{"formula": "Ir₃ZrMg₂", "sg": "No. 65", "case": "(010)-oriented surface, 20.1 Å film", "xc": "PBEsol", "D(E) averaged from about 0.2 eV below to about 0.2 eV above E_F [states/eV per atom]": 0.432}
{"formula": "TiSiC₂", "sg": "No. 160", "case": "(112̄0)-oriented surface, 6.3 Å film", "xc": "r²SCAN", "remark": "doubtful: the cells may differ in a second way, such as a distortion that only some of them made, so their differences needn't come from the stated change", "ionization potential (IP) [eV]": 4.39}